Simulation summary

Task: estimate the r²SCAN result for V_O with 2 added H near the a-HfO2/a-SiO2 interface (within non-crystalline HfO2, 2.0 Å from interface no. 1) (remark: one site in one model; the same calculation in HSE06 missed its lab check).
Answer: transition level above valence band of amorphous HfO2 (+2/0) 2.88 eV

Task: estimate the TASK result for O vacancy near the amorphous HfO2/amorphous Al2O3 interface (interface 1, depth 4.1 Å into a-HfO2, 3 hafnium neighbors) (remark: one site in one model; the same calculation in HSE06 missed its lab check).
Answer: transition level above valence band of amorphous HfO2 (+1/0) 3.18 eV